Computed values

ScSiSe3 in R-3; r2SCAN+rVV10; energy separation ΔE to the next valence band: 0.32 eV
VNi4Pd3 in I4/mmm; r2SCAN meta-GGA; cell volume per atom: 12.4 A^3/atom
CdI2-type VI2; r2SCAN+U+rVV10; stiffness matrix element C11: 59.2 GPa; stiffness matrix element C12: 14.6 GPa; stiffness matrix element C13: 8.3 GPa; stiffness matrix element C33: 23.5 GPa; stiffness matrix element C44: 6.6 GPa; stiffness matrix element C14: -2.7 GPa
skutterudite Co2Ge3Te3 in R-3; HSE06 hybrid DFT; computed band-gap energy: 1.10 eV [expt.: band gap 0.77 eV (n-type)]
rhombohedral LaScO3 in R-3c, rhombohedral; r2SCAN meta-GGA; average electron effective mass: 2.30 m_e
melilite-type Ba2CuGe2O7; r2SCAN meta-GGA; average spin moment per Cu atom including induced moments: 1 Bohr magnetons
orthorhombic K3P11 in Pbcn, orthorhombic; r2SCAN+rVV10 shifted to the HSE06 gap; long-wavelength limit of the optical refractive index n∞: 2.42; high-frequency dielectric constant: 5.86; refractive index at 589 nm: 2.60; long-wavelength Δn: 0.163; Δn at 589 nm: 0.204; direct absorption edge (α = 1 μm⁻¹): 2.80 eV
orthorhombic Y3MnS6 in Cmc2_1, orthorhombic; r2SCAN shifted to the HSE06 gap; refractive index na at 589 nm: 2.52; refractive index n along [010] at λ = 589 nm: 2.56; index of refraction for c-polarized light (589 nm): 2.26
hexagonal Y4C2SbS in P-6m2, hexagonal; r2SCAN meta-GGA; cell volume per atom: 20.7 A^3/atom
hexagonal Nb4C2SbP in P-6m2, hexagonal; r2SCAN meta-GGA; optical dielectric constant (real part, 633 nm): 1.6; imaginary part of the relative permittivity at 633 nm: 22
Zr6NiTe2 in P-62m; r2SCAN meta-GGA; R at λ = 450 nm: 47 %; R at λ = 550 nm: 54 %; R at λ = 633 nm: 53 %; R at λ = 650 nm: 53 %
monoclinic Na2NpHfN4 in P2/m, monoclinic; r2SCAN meta-GGA; hole effective mass at 15° from [10−1]: 1.4 m_e; hole effective mass at 12° from [101]: 3.3 m_e; hole effective mass along the b axis: 4.2 m_e
tetragonal BaCaTe2 in I4_1/amd, tetragonal; r2SCAN+rVV10; me* (∥ ab): 0.37 m_e; electron effective mass along c: 0.49 m_e
tetragonal Li6CuCl8 in I4/mmm, tetragonal; r2SCAN shifted to the HSE06 gap; long-wavelength limit of the optical refractive index n∞: 1.74; high-frequency dielectric constant: 3.01; refractive index at 589 nm: 1.78; long-wavelength Δn: 0.045; Δn at 589 nm: 0.057; direct absorption edge (α = 1 μm⁻¹): 2.90 eV
C24H26N4 in P-1; r2SCAN+rVV10 shifted to the HSE06 gap; direct absorption edge (α = 1 μm⁻¹): 3.46 eV; computed excess of the optical onset over the energy gap: 0.03 eV; direct absorption edge (α = 10 μm⁻¹): 4.19 eV; 589 nm absorption coefficient due to k-conserving transitions: 0.00 per μm; photovoltaic efficiency limit of a 0.5 μm film from direct optical transitions: 0.7 %
Zn2NiTeO6 in C2/c; r2SCAN+U; conduction-band effective mass at 9° from the a axis: 0.24 m_e; electron effective mass me* along the b direction: 0.26 m_e; me* at 9° from the ab-plane normal: 0.32 m_e